Compound  Symmetry  Theory  Closest approach in energy of the next band to the lowest conduction band in the vicinity of the CBM [eV]  Smallest principal value of the conduction-band effective mass tensor [m₀]  m*e along the heaviest axis [m₀]  Absolute CBM offset between spin channels [eV]  Vertical energy gap from the conduction band edge to the next band up [eV]  Closest approach in energy of the top valence band to the next lower band around the VBM [eV]
LiGaSe2  P41212  r2SCAN+rVV10  0.00  0.33  0.41  0.00  0.82  0.00
As2S3 (diarsenic trisulfide)  Ia-3, #206  r2SCAN+rVV10  0.00  0.87  0.87  0.00  0.00  0.00